DFT results

At the PET-OMat-S (machine-learned potential) level, orthorhombic Al2LaNdSi2 [Imm2, no. 44] shows a volume of 22 Å³/atom.